crystal & symmetry & case & method & calculated minimum direct band gap [eV] \\
\hline
CuAgGa$_2$Se$_2$Te$_2$ & #1 & at the lattice parameters of CuAgAl$_2$Se$_2$Te$_2$ & HISS & 1.749 \\
CdBeSe$_2$ & #122 & at the lattice parameters of MgBeSe$_2$ & rSCAN & 2.479 \\
BaMgOPo & #186 & - & HSE06 & 2.534 \\
ScB4N5 & I-4m2 & - & HSE06 & 2.160 \\